- bare Ir(111), surface Ir atom (bonded to 9 Ir, and to I of the adsorbate; 0.1 Å above the adsorbate-free surface's top heavy atom; one of 2 alike) beside intact adsorbed SiH2I2, coverage 0.98 per nm²: r²SCAN+rVV10 (remark: at best metastable, as a reacted form is lower) shortest Ir–Ir bond length 2.69 Å, upper end of the Ir–Ir bond-length range 2.75 Å, substrate–adsorbate bond distance d(Ir–I) 2.72 Å